{"compound": "FeRuP", "space_group": "Amm2", "method": "RPBE", "remark": "doubtful: it includes the strain energy of another functional's geometry", "formation energy [eV per atom]": -0.4}